compound, symmetry, method, volume [Å³/atom]
GaNi₂As, "Pmc2₁, orthorhombic", MACE-MPA-0 (machine-learned potential), 14
NiCo₃Fe₂O₈, "R3̄m, rhombohedral", PET-OMat-S (machine-learned potential), 10